Simulation summary

- rhombohedral Bi2SeS2 (R-3m): r2SCAN+rVV10 in-plane (ab) electron effective mass 0.16 m₀, m_e*[001] 22 m₀
- orthorhombic Zr6PdC4 (zirconium palladium carbide) (Cmcm): r²SCAN 4d-projected electron count per Zr site in the occupied bands 2.8, 4d-projected electron count per Pd site in the occupied bands 9.1, occupied Pd 4d band center relative to the Fermi level -3.91 eV, 2p-projected electron count per C site in the occupied bands 3.3, occupied C 2p band center relative to the Fermi level -2.78 eV
- orthorhombic titanium diantimonide (Pnma): r²SCAN R(450 nm) 57 %, R(550 nm) 57 %, R(633 nm) 56 %, R(650 nm) 56 %
- NbV2 (Fd-3m): r²SCAN mean net atomic charge of Nb from Bader analysis 0.37 e, mean net atomic charge of V from Bader analysis -0.19 e
- cubic Ga3AlP4 (gallium aluminum phosphide) (P-43m): r²SCAN shear modulus μ 56.0 GPa, elastic modulus (E) 139 GPa, Poisson's ratio 0.24, ρ_calc 3.67 g/cm3, bulk modulus B 88.3 GPa, universal anisotropy factor A_U 0.44
- rhombohedral intermetallic Ca3Ag8Zn (R3m): r²SCAN ħω_p 4.55 eV, r.m.s. Fermi speed 6.04 ×10⁵ m/s, ρ_0 × λ 15.9 ×10⁻¹⁶ Ω m², smallest principal plasma frequency 4.12 eV, largest principal plasma frequency 5.30 eV, ρ_0λ along the best axis 12.4 ×10⁻¹⁶ Ω m²
- orthorhombic intermetallic CaLa2Al2 (Cmmm): r²SCAN formation energy -0.3 eV atom⁻¹
- Ba8InGa2 (C2/m): r²SCAN 5p-projected electron count per Ba site in the occupied bands 6.0, occupied Ba 5p band center relative to the Fermi level -14.46 eV, 5s-projected electron count per In site in the occupied bands 1.7, occupied In 5s band center relative to the Fermi level -4.90 eV, 5p-projected electron count per In site in the occupied bands 3.5, occupied In 5p band center relative to the Fermi level -0.85 eV
- monoclinic Y4C7 (yttrium carbide) (P21/c): r2SCAN shifted to the HSE06 gap refractive index n for 589 nm light polarised at 24° to the c axis 3.72, RI at 589 nm (vibration direction 32° from a) 3.60, refractive index along the b axis at 589 nm 3.70
- monoclinic YSc2In3Se6 (yttrium scandium indium selenide) (C2/m): HSE06 calculated electronic band gap 0.7 eV
- orthorhombic intermetallic Sr6Ca3Ir (Cmcm): r²SCAN ħω_p 2.19 eV, r.m.s. Fermi speed 3.25 ×10⁵ m/s, ρ_0 × λ 36.1 ×10⁻¹⁶ Ω m², smallest principal plasma frequency 2.05 eV, largest principal plasma frequency 2.35 eV, ρ_0λ along the best axis 32.8 ×10⁻¹⁶ Ω m²
- C17H15BrN2O2 (P-1): r2SCAN+rVV10 electron effective mass m* 25.00 m₀
- monoclinic Sr3EuZr4O12 (strontium europium zirconium oxide) (Pm): r2SCAN shifted to the HSE06 gap calculated excess of the optical onset over the energy gap 0.11 eV, photon energy at which the direct absorption coefficient reaches 10 μm⁻¹ 6.27 eV, optical absorption coefficient for vertical transitions at a wavelength of 589 nm 2.0 per μm, ideal solar cell efficiency for a 0.5 μm thick absorber with direct absorption only 20.2 %
- La3Ag3In8 (Immm): r²SCAN (remark: metallic, and in good metals electrons carry most of the heat) Pugh ratio (K/G) 1.87, speed of longitudinal sound waves 3.75 km s⁻¹, transverse speed of sound 2.09 km s⁻¹, Debye sound velocity v_D 2.33 km s⁻¹, Θ_D 237 K, glass limit of κ_lat 0.52 W m⁻¹ K⁻¹
- monoclinic Fe2VS4 (iron vanadium sulfide) (Cm): r²SCAN energy above hull (E_hull) 47 meV per atom, energy of cohesion 4.45 eV atom⁻¹, ρ_calc 4.17 g/cm3
- tetragonal Th3Al2C2 (thorium aluminum carbide) (I4/mmm): r²SCAN DOS(E_F) 0.30 per eV per atom
- PbPa2NpO8 (I-4m2): r²SCAN formation energy -3.4 eV atom⁻¹
- monoclinic BaAlSbS4 (P21/m): r2SCAN+rVV10 splitting of the top two valence bands 0.01 eV
- hexagonal intermetallic Lu5Ga3 (P63/mcm): r²SCAN interband imaginary permittivity ε″ at 0.5 eV 57, interband imaginary permittivity ε″ at 0.75 eV 45, interband imaginary permittivity ε″ at 1 eV 27, interband imaginary permittivity ε″ at 1.25 eV 24, interband imaginary permittivity ε″ at 1.5 eV 22, interband imaginary permittivity ε″ at 2 eV 17
- tetragonal intermetallic W3Cr4 (I4/mmm): r²SCAN shortest Cr–Cr bond length 2.61 angstrom, shortest W–Cr bond length 2.61 angstrom
- rhombohedral PuZrF6 (plutonium zirconium fluoride) (R-3m): r2SCAN+U 6d-projected electron count per Pu site in the occupied bands 0.6, centroid of the occupied Pu 6d PDOS (E_VBM = 0) -8.72 eV, 5f-projected electron count per Pu site in the occupied bands 5.9, centroid of the occupied Pu 5f PDOS (E_VBM = 0) -0.46 eV, 4d-projected electron count per Zr site in the occupied bands 1.5, centroid of the occupied Zr 4d PDOS (E_VBM = 0) -9.23 eV
- monoclinic Pt3CuB (platinum copper boride) (C2/m): r²SCAN compression modulus 203 GPa
- Na3OsO4(OH)2 (P21/m): r²SCAN principal component of the electric field gradient at the hydrogen site 3.76 ×10²¹ V/m², (V_xx − V_yy)/V_zz at the H site 0.05, magnitude of C_Q(H) 0.260 MHz, highest zero-field quadrupole resonance frequency of the H nuclei 0.198 MHz
- cubic Na4Ag3PbF12 (sodium silver lead fluoride) (Im-3): r²SCAN shortest Ag–F bond length 2.09 angstrom, shortest Na–F bond length 2.20 angstrom, shortest Pb–F bond length 2.82 angstrom
- orthorhombic Y2FeSbO7 (Imma): r2SCAN+U spacing between the uppermost valence band and the next one of like spin 0.54 eV
- Mg2TaVO6 (R3): r2SCAN+U average volume of magnesium atoms by Bader partitioning 4.7 Å³, average volume of tantalum atoms by Bader partitioning 9.0 Å³, average volume of vanadium atoms by Bader partitioning 8.0 Å³, average volume of oxygen atoms by Bader partitioning 13.2 Å³
- rhombohedral Tl2MgSnO6 (thallium magnesium tin oxide) (R3): r²SCAN n-type DOS effective mass 0.21 m₀, effective conduction band density of states (300 K) 2.4e+18 cm^-3, energy distance from the lowest conduction band to the next 2.51 eV, hole effective mass 3.2 m₀, DOS effective mass m*_DOS (holes) 6.1 m₀, N_v at 300 K 3.7e+20 cm^-3
- rhombohedral intermetallic MgFe3Rh4 (R-3m): r²SCAN saturation magnetization 1.46 T, Fermi-level spin polarization -46 %
- tetragonal Y2HfAlN (yttrium hafnium aluminum nitride) (P4/mmm): r²SCAN R(450 nm) 54 %, R(550 nm) 52 %, R(633 nm) 54 %, R(650 nm) 54 %
- monoclinic AgSnSbSe3 (P21/m): r2SCAN+rVV10 C11 34.6 GPa, C12 31.4 GPa, C13 18.7 GPa, C22 87.1 GPa, C23 22.4 GPa, C33 54.2 GPa
- monoclinic GeWO4 (C2/c): r2SCAN+U splitting of the top two valence bands 0.75 eV
- Sr2ZnTeS5 (Cmc21): r²SCAN formation energy -1.3 eV atom⁻¹